DFT results

amorphous Ga-Zn oxide (Ga:Zn = 5:1), O atom (bonded to 2 Ga and 1 Zn at 1.85 to 1.91 Å), defect-free, quenched sample 2 | LAK on r2SCAN geometries (remark: such values missed their lab check; a learned potential made the glass) | NQCC C_Q for ¹⁷O 5.16 MHz
amorphous In-Ga-Zn oxide (In:Ga:Zn = 2:2:1), O atom (bonded to 2 In, 1 Ga and 1 Zn; 3.39 Å from the defect) at interstitial H (charge -1; as H on metal; nearest metals Zn at 1.6 Å, In at 2.1 Å, Ga at 2.7 Å, In at 2.8 Å and In at 3.3 Å) | LAK on r2SCAN geometries (remark: such values missed their lab check; a learned potential made the glass; usually not the lowest form at this charge; includes a lasting rearrangement of the glass) | NQCC C_Q for ¹⁷O 1.97 MHz
amorphous-phase Ga$_2$O$_3$, O atom (bonded to 3 Ga at 1.88 to 1.94 Å), non-defective cell, melt-quench realization 2 | HSE06 on r2SCAN geometries (remark: such values missed their lab check; a learned potential made the glass) | NQCC C_Q for ¹⁷O 5.61 MHz
a-In–Ga–Zn–O with cation ratio In:Ga:Zn = 2:1:1, O atom (bonded to 2 In and 2 Ga; 3.34 Å from the defect) at interstitial H (charge +1; as a hydroxyl; nearest metals In at 2.7 Å, In at 2.7 Å, In at 2.8 Å, In at 3.2 Å and Ga at 3.4 Å) | LAK on r2SCAN geometries (remark: such values missed their lab check; a learned potential made the glass) | NQCC C_Q for ¹⁷O -2.47 MHz
amorphous In-Ga-Zn oxide (In:Ga:Zn = 3:2:1), O atom (bonded to 2 In, 1 Ga and 1 Zn; 3.89 Å from the defect) at an O vacancy holding one H (charge +1; as H on metal; the missing O was bonded to 3 In and 1 Ga; nearest metals In at 1.9 Å, In at 2.2 Å, In at 2.6 Å, Ga at 2.7 Å and In at 3.8 Å) | r2SCAN (remark: such values missed their lab check; a learned potential made the glass) | NQCC C_Q for ¹⁷O -2.73 MHz | electric field gradient asymmetry parameter 0.57
low-density a-InGaZnO$_4$ (ρ = 5.53 g/cm³), O atom (bonded to 2 In, 1 Ga and 1 Zn at 2.02 to 2.13 Å), non-defective cell, melt-quench realization 6 | HSE06 on r2SCAN geometries (remark: such values missed their lab check; a learned potential made the glass) | NQCC C_Q for ¹⁷O -2.68 MHz
a-In–Ga–Zn–O with cation ratio In:Ga:Zn = 2:1:2, O atom (bonded to 1 In, 1 Ga and 1 Zn; 3.11 Å from the defect) at an O vacancy (charge 0; the missing O was bonded to 2 In and 2 Zn; nearest metals Zn at 1.8 Å, In at 1.9 Å, Zn at 2.2 Å, In at 2.5 Å and In at 2.9 Å) | r2SCAN (remark: such values missed their lab check; a learned potential made the glass; it may ionize in a larger cell) | NQCC C_Q for ¹⁷O -4.33 MHz | electric field gradient asymmetry parameter 0.61
amorphous In-Zn oxide (In:Zn = 5:1), O atom (bonded to 4 In; 2.73 Å from the defect) at interstitial H (charge -1; as a hydroxyl; nearest metals In at 2.4 Å, In at 2.6 Å, In at 2.6 Å, In at 2.9 Å and In at 3.0 Å) | HSE06 on r2SCAN geometries (remark: such values missed their lab check; a learned potential made the glass; it may ionize in a larger cell; metals trap two of the electrons, and in HSE06 such forms are almost never as stable as charge +1; includes a lasting rearrangement of the glass) | NQCC C_Q for ¹⁷O -2.18 MHz
amorphous ternary oxide containing indium and gallium in a mole ratio of 3 to 1, O atom (bonded to 4 In at 2.07 to 2.33 Å), non-defective cell, melt-quench realization 1 | r2SCAN (remark: such values missed their lab check; a learned potential made the glass) | NQCC C_Q for ¹⁷O 2.33 MHz | electric field gradient asymmetry parameter 0.56
amorphous ternary oxide containing indium and gallium in a mole ratio of 1 to 1, O atom (bonded to 3 In and 1 Ga; 2.77 Å from the defect) at an O vacancy holding one H (charge +1; as H on metal; the missing O was bonded to 2 In and 2 Ga; nearest metals In at 2.2 Å, Ga at 2.4 Å, Ga at 2.4 Å, In at 2.8 Å and Ga at 3.4 Å) | LAK on r2SCAN geometries (remark: such values missed their lab check; a learned potential made the glass) | NQCC C_Q for ¹⁷O 2.23 MHz
a-In–Ga–Zn–O with cation ratio In:Ga:Zn = 3:1:2, O atom (bonded to 3 In at 2.11 to 2.15 Å), non-defective cell, melt-quench realization 4 | HSE06 on r2SCAN geometries (remark: such values missed their lab check; a learned potential made the glass) | NQCC C_Q for ¹⁷O 5.55 MHz
amorphous ternary oxide containing indium and zinc in a mole ratio of 1 to 1, O atom (bonded to 2 In and 2 Zn; 3.19 Å from the defect) at interstitial H (charge -1; as a hydroxyl; nearest metals Zn at 2.5 Å, Zn at 2.5 Å, Zn at 2.6 Å, In at 2.6 Å and In at 2.6 Å) | LAK on r2SCAN geometries (remark: such values missed their lab check; a learned potential made the glass; metals trap two of the electrons, and in HSE06 such forms are almost never as stable as charge +1) | NQCC C_Q for ¹⁷O -0.95 MHz